Calculated properties

- product complex of the gas-phase silylation Pt(acac)2 + SiH4 → Pt(SiH3)(acac) + Hacac, singlet; Hacac: acetylacetone (enol), acac: acetylacetonate: ωB97X-D3(BJ) d(H–O) for the bond formed by the reaction 1.01 Å, Mayer bond index of the H-O bond that the reaction creates 0.76
- transition state of the gas-phase reaction Hf(CH3O)(MeCp)2(CH3) + B(OH)(OSiH3)2 → Hf(OB(OSiH3)2)(MeCp)2(CH3) + CH3OH, singlet path; second reactant: a molecular model of boron's hydroxyl; surface modeled: silica: ωB97X-D3(BJ) r_H–O (forming bond) 1.28 Å, Mayer bond order of the incipient H···O bond 0.34
- the gas-phase reaction CoCp(CO) + Si(OH)(OSiH3)3 → CoH(OSi(OSiH3)3)Cp(CO), second reactant: a molecular model of a lone silanol; surface modeled: silica: ωB97X-D3(BJ) H···O separation in the product after cleavage of this bond 2.36 Å, Mayer bond order (MBO) of the cleaved H–O bond in the product 0.00, Co-H distance in the product (new bond) 1.44 Å, Mayer bond index for the Co-H bond formed in the product 0.82, Co-O distance in the product (new bond) 1.88 Å, Mayer bond index for the Co-O bond formed in the product 0.71
- the gas-phase reaction RuO4 + HOSiH2OSiH2OH → RuO3(OSiH2OSiH2OH)(OH), second reactant: a molecular model of a pair of neighbouring silanols; surface modeled: silica: ωB97X-V (remark: the new group bends back onto the metal, which a surface may not allow; a species has a lower, rearranged form) H···O separation in the product after cleavage of this bond 1.91 Å, Mayer bond order (MBO) of the cleaved H–O bond in the product 0.00, Ru-O distance in the product (new bond) 1.98 Å, Mayer bond index for the Ru-O bond formed in the product 0.69, H-O distance in the product (new bond) 0.97 Å, Mayer bond index for the H-O bond formed in the product 0.93